Calculated properties

At the r²SCAN+rVV10 level, SnGa₂Se₃ in R3m, #160 shows a ρ of 5.08 g/cm³, a ΔE vs. competing phases of 43 meV per atom and an atomisation energy per atom of 3.51 eV per atom.